With a mean-field microkinetic model on r²SCAN+rVV10//rev-vdW-DF2 (worse than guessing on published processes), we obtain for thermal ALD of RuAl on Al-terminated RuAl(100) from Ru(chd)(CO)3, then AlCl3, then H2 (doses: 10 Pa for 2 s then 100 Pa for 10 s then 100 Pa for 10 s, with 5 s purges, chd: 1,3-cyclohexadiene) (remark: this model missed its lab check; growth from the precursor alone may be false; the model has no sink for the precursor's carbon, so any that stays limits growth; no growth of RuAl, with solid Al2O3 favoured; that may be false, as this functional puts deposition too far uphill) a net Al growth per cycle (300 °C) of 0.00 atoms/nm² and a net Ru growth per cycle (300 °C) of 0.00 atoms/nm².